Computed values

We ran r²SCAN on CsCl-type KH (Pm-3m) (+2.4% biaxial strain in the (001) plane, other dimensions held) and found that its average distance from each atom to its closest neighbor is 2.961 Å, its shortest H–neighbor distance in the first coordination shell is 2.961 Å and its maximum distance from H to its first-shell neighbors is 2.961 Å.